First-principles data

Within DD-r2SCAN, Bi_Ga in β-gallium oxide (space group C2/m) (ground-state structure at each charge state q) (remark: not checked against measurements) is found to have a minimum principal component of the elastic dipole tensor for q = 0 (positive = expansive) of 18.7 eV, an intermediate eigenvalue of the elastic dipole tensor in charge state 0 (positive for lattice expansion) of 19.3 eV and an elastic dipole tensor, max. principal value (q = 0, > 0 for expansion) of 24.2 eV.